{"formula": "polar orthorhombic HfO2", "sg": "Pca21, orthorhombic", "case": "complex of zirconium on the hafnium site and zirconium on the hafnium site, charge -1, spin 1/2, about C1 symmetry, nucleus: Hf with 7 O at 2.05 to 2.21 Å, 3.4 Å from the atom with the most spin", "xc": "PBEsol on HSE06 geometries", "remark": "hardly checked against measurements for such a metal; the electron may be partly the host's own; the isotropic part lacks core polarization", "isotropic hyperfine coupling constant of ¹⁷⁷Hf [MHz]": -3.60, "¹⁷⁷Hf anisotropic hyperfine parameter b (A∥ = a + 2b) [MHz]": 1.26}